r²SCAN with a full core hole predicts that an O atom (neighbours Ga at 1.92 Å (which has 5 O), Ga at 1.98 Å (5 O), Zn at 2.04 Å (4 O), In at 2.29 Å (6 O)) in amorphous mixed oxide of indium, gallium and zinc in the atomic proportions 2:1:1 (quenched structure 8, no defects, broadening of 1 eV, energy axis shifted so the ZnO peak matches experiment) (remark: not checked against measurements; a learned potential made the glass) has an O K-edge absorption intensity at the top of peak 1 of 4 (as a cross section) of 1.36 Mb, an absolute height of the 2nd of 4 peaks in the oxygen K-edge absorption spectrum of 0.64 Mb, an O K-edge NEXAFS cross section at the 3rd of 4 maxima of 0.64 Mb and an O K-edge XAS peak cross-section (peak 4 of 4) of 0.57 Mb.
LAK with a full core hole on r²SCAN geometries gives an O atom (neighbours Ga at 1.83 Å (which has 4 O), Zn at 1.88 Å (4 O), Zn at 1.92 Å (4 O); 3.75 Å from the defect) at an O vacancy (charge +2; the missing O was bonded to 1 Ga and 2 Zn; nearest metals Zn at 2.4 Å, Ga at 2.4 Å, Zn at 3.0 Å, Zn at 3.2 Å and Zn at 3.5 Å) in amorphous Ga-Zn-O with Ga:Zn = 1:2 (1 eV smearing, energy calibration from the experimental ZnO peak position) (remark: not checked against measurements; a learned potential made the glass) an O K-edge absorption intensity at the top of peak 1 of 3 (as a cross section) of 1.14 Mb, an absolute height of the 2nd of 3 peaks in the oxygen K-edge absorption spectrum of 0.67 Mb and an O K-edge NEXAFS cross section at the 3rd of 3 maxima of 0.42 Mb.
r²SCAN with a full core hole gives an O atom (neighbours Zn at 1.85 Å (which has 3 O), Zn at 1.93 Å (4 O), In at 2.04 Å (4 O); 2.91 Å from the defect) at an O vacancy (charge 0; the missing O was bonded to 1 In and 1 Ga; nearest metals In at 1.6 Å, Ga at 1.6 Å, In at 3.2 Å, Zn at 3.6 Å and Ga at 3.8 Å) in underdense amorphous InGaZnO4 of density 4.75 g/cm³ (1 eV smearing, energy calibration from the experimental ZnO peak position) (remark: not checked against measurements; a learned potential made the glass) an O K-edge absorption intensity at the top of peak 1 of 3 (as a cross section) of 1.35 Mb, an absolute height of the 2nd of 3 peaks in the oxygen K-edge absorption spectrum of 0.63 Mb and an O K-edge NEXAFS cross section at the 3rd of 3 maxima of 0.49 Mb.
LAK with a full core hole on r²SCAN geometries gives an O atom (of a hydroxyl; neighbours In at 2.22 Å (which has 5 O), Ga at 2.22 Å (6 O), In at 2.43 Å (6 O); H at 0.971 Å; 0.97 Å from the defect) at interstitial H (charge +1; as a hydroxyl; nearest metals In at 2.6 Å, Ga at 2.6 Å, In at 2.7 Å, In at 2.8 Å and In at 3.5 Å) in amorphous In-Ga-O with In:Ga = 2:1 (1 eV smearing, energy calibration from the experimental ZnO peak position) (remark: not checked against measurements; a learned potential made the glass) a σ_peak of the O K-edge absorption (single peak) of 1.52 Mb.
LAK with a full core hole on r²SCAN geometries gives an O atom (neighbours Ga at 1.84 Å (which has 4 O), Ga at 1.96 Å (5 O), In at 2.11 Å (5 O)) in amorphous mixed oxide of indium, gallium and zinc in the atomic proportions 1:4:1 (quenched structure 3, no defects, broadening of 1 eV, energy axis shifted so the ZnO peak matches experiment) (remark: not checked against measurements; a learned potential made the glass) an O K-edge absorption intensity at the top of peak 1 of 2 (as a cross section) of 0.93 Mb and an absolute height of the 2nd of 2 peaks in the oxygen K-edge absorption spectrum of 1.01 Mb.
r²SCAN with half a core hole predicts that an O atom (neighbours Zn at 1.93 Å (which has 4 O), In at 2.08 Å (5 O), In at 2.09 Å (5 O)) in amorphous mixed oxide of indium, gallium and zinc in the atomic proportions 3:1:1 (quenched structure 8, no defects, broadening of 1 eV, energy axis shifted so the ZnO peak matches experiment) (remark: not checked against measurements; a learned potential made the glass) has an O K-edge absorption intensity at the top of peak 1 of 3 (as a cross section) of 1.16 Mb, an absolute height of the 2nd of 3 peaks in the oxygen K-edge absorption spectrum of 0.74 Mb and an O K-edge NEXAFS cross section at the 3rd of 3 maxima of 0.52 Mb.
r²SCAN with a full core hole gives an O atom (neighbours Ga at 1.88 Å (which has 4 O), In at 2.06 Å (5 O), In at 2.30 Å (6 O); 2.24 Å from the defect) at an O vacancy (charge +2; the missing O was bonded to 2 In and 1 Ga; nearest metals Ga at 2.0 Å, In at 2.2 Å, In at 2.5 Å, Ga at 3.3 Å and Zn at 3.6 Å) in amorphous mixed oxide of indium, gallium and zinc in the atomic proportions 2:1:2 (1 eV smearing, energy calibration from the experimental ZnO peak position) (remark: not checked against measurements; a learned potential made the glass; includes a lasting rearrangement of the glass) an O K-edge absorption intensity at the top of peak 1 of 5 (as a cross section) of 0.73 Mb, an absolute height of the 2nd of 5 peaks in the oxygen K-edge absorption spectrum of 0.83 Mb, an O K-edge NEXAFS cross section at the 3rd of 5 maxima of 0.76 Mb, an O K-edge XAS peak cross-section (peak 4 of 5) of 0.53 Mb and an O K-edge XAS peak cross-section (peak 5 of 5) of 0.36 Mb.
LAK with a full core hole on r²SCAN geometries gives an O atom (neighbours In at 2.07 Å (which has 6 O), In at 2.09 Å (5 O), In at 2.11 Å (6 O)) in amorphous In-Zn-O with In:Zn = 2:1 (quenched structure 2, no defects, broadening of 1 eV, energy axis shifted so the ZnO peak matches experiment) (remark: not checked against measurements; a learned potential made the glass) an O K-edge absorption intensity at the top of peak 1 of 4 (as a cross section) of 0.81 Mb, an absolute height of the 2nd of 4 peaks in the oxygen K-edge absorption spectrum of 0.71 Mb, an O K-edge NEXAFS cross section at the 3rd of 4 maxima of 0.69 Mb and an O K-edge XAS peak cross-section (peak 4 of 4) of 0.68 Mb.